Simulation summary

GaAl3As4 (P-43m) by r²SCAN => D_calc 4.09 g/cm3, E_compound − E_competing phases 3 meV atom⁻¹, E_coh per atom 3.72 eV per atom
MgIn2SnN4 (Pmn2_1) by r2SCAN+rVV10 => D_calc 6.08 g/cm3, E_compound − E_competing phases 2 meV atom⁻¹, E_coh per atom 4.06 eV per atom
Au2Ti4N3 (R-3m), ISPIN = 1 by r²SCAN => D_calc 9.56 g/cm3, E_coh per atom 5.85 eV per atom, total DOS at the Fermi energy 0.537 per eV per atom
Li2NiO3 (C2/c) by r2SCAN+U => D_calc 4.24 g/cm3, E_compound − E_competing phases -43 meV atom⁻¹
Ba24IrO(BO2)(BO3)7P7 (Cm) by r²SCAN => D_calc 4.80 g/cm3, E_compound − E_competing phases 70 meV atom⁻¹, E_coh per atom 5.48 eV per atom
AcThB4C2 (R-3m) by r²SCAN => D_calc 8.28 g/cm3, E_compound − E_competing phases 30 meV atom⁻¹, E_coh per atom 6.68 eV per atom, total DOS at the Fermi energy 0.24 per eV per atom
BaSc4Os2SnGe (P4/nmm) by r²SCAN => D_calc 7.32 g/cm3, E_coh per atom 5.27 eV per atom, total DOS at the Fermi energy 0.386 per eV per atom
Si5O2N2 (P21) by r²SCAN => D_calc 2.46 g/cm3, E_compound − E_competing phases 145 meV atom⁻¹, E_coh per atom 5.65 eV per atom
AcCo2Al9 (P6/mmm) by r²SCAN => D_calc 4.69 g/cm3, E_compound − E_competing phases -35 meV atom⁻¹, E_coh per atom 4.19 eV per atom, total DOS at the Fermi energy 0.30 per eV per atom
Zr3Pt4As4 (P-43m) by r²SCAN => D_calc 9.81 g/cm3, E_compound − E_competing phases 135 meV atom⁻¹, E_coh per atom 5.56 eV per atom
Sm3NiAl3Si2 (P-62m) by r²SCAN => D_calc 6.05 g/cm3, total DOS at the Fermi energy 0.474 per eV per atom
Ca2GeSiN4 (I-4) by PBEsol => D_calc 3.96 g/cm3, E_compound − E_competing phases 10 meV atom⁻¹